DFT results

[r2SCAN meta-GGA] Hf-Zn compound HfZn12 [I4/mmm, tetragonal]: bulk modulus = 108 GPa
[r2SCAN meta-GGA] lanthanum iridium tin arsenide (LaIr2SnAs) [P4/nmm, tetragonal]: mean interband ε2 from 800 to 2500 nm = 26
[r2SCAN meta-GGA] yttrium zinc phosphide (Y6Zn23P) [Fm-3m, cubic]: states at the Fermi level = 0.32 per eV per atom
[r2SCAN+rVV10] chromium(VI) oxide (CrO3) [P21/c, monoclinic]: bulk modulus = 12 GPa
[r2SCAN meta-GGA] ordered PdGa0.5Al0.5 [P21, monoclinic]: electrons per atom (filled shells, Al 3p) = 2.1, band centre from the Fermi level (filled shells, Al 3p) = -3.97 eV
[r2SCAN meta-GGA] Nb3Rh2Ir3 [Immm]: states at the Fermi level per eV per atom of its element (Nb 4d) = 0.87, states at the Fermi level per eV per atom of its element (Rh 4d) = 0.51, states at the Fermi level per eV per atom of its element (Ir 5d) = 0.53
[r2SCAN+rVV10] Mg2GeSe4 [I-42m, tetragonal]: electrons per atom (filled shells, Ge 4s) = 1.3, band centre from the valence band top (filled shells, Ge 4s) = -9.14 eV, electrons per atom (filled shells, Ge 4p) = 2.3, electrons per atom (filled shells, Se 4p) = 4.9, band centre from the valence band top (filled shells, Se 4p) = -1.71 eV
[r2SCAN+rVV10 shifted to the HSE06 gap] C12H4Cl4S4 [P21/c, monoclinic]: refractive index at 589 nm (at 22° from a) = 1.78, refractive index at 589 nm (along b) = 2.24, refractive index at 589 nm (at 26° from c) = 2.27
[r2SCAN meta-GGA] Y-Mg-Cu compound Y4MgCu [F-43m, cubic]: energy of formation = -0.11 eV/atom
[r2SCAN meta-GGA] barium yttrium titanium nitride (BaY2TiN4) [Cmcm, orthorhombic]: energy of formation = -1.68 eV/atom
[r2SCAN meta-GGA] Er3ONS2 [C2/m, monoclinic]: electrons per atom (filled shells, Er 5d) = 1.6, band centre from the valence band top (filled shells, Er 5d) = -2.78 eV, electrons per atom (filled shells, O 2p) = 4.9, band centre from the valence band top (filled shells, O 2p) = -3.02 eV, electrons per atom (filled shells, N 2p) = 4.1, band centre from the valence band top (filled shells, N 2p) = -1.01 eV
[r2SCAN+rVV10] K2NiF4-type Cs2CdCl4 [I4/mmm]: mean Bader charge (Cs) = 0.87 e, mean Bader charge (Cd) = 1.22 e, mean Bader charge (Cl) = -0.74 e
[r2SCAN meta-GGA] Hf-Pt-Zn compound HfPtZn2 [Cmcm, orthorhombic]: elastic constant (C44) = 81.4 GPa, elastic constant (C55) = 86.3 GPa, elastic constant (C66) = 37.6 GPa
[r2SCAN+rVV10] C4H8Li2N8O10 [P-1, triclinic]: mean Bader charge (Li) = 0.91 e, mean Bader charge (C) = 0.88 e, mean Bader charge (O) = -0.80 e, mean Bader charge (N) = -0.29 e, mean Bader charge (H) = 0.62 e
[r2SCAN meta-GGA] yttrium tungsten silicide (YW2Si2) [I4/mmm, tetragonal]: unscreened plasma energy of free electrons = 4.43 eV, least unscreened plasma energy over polarisations = 4.31 eV, lowest plasmon = 19.19 eV, sunlight absorbed by an opaque piece = 45 %, daylight through a 10 nm film = 21 %, width of hyperbolic range = 0.00 eV
[r2SCAN meta-GGA] CaCo2SiP [I4mm, tetragonal]: unscreened plasma energy of free electrons = 3.51 eV, sunlight absorbed by an opaque piece = 49 %, daylight through a 10 nm film = 39 %, mean interband ε2 from 800 to 2500 nm = 23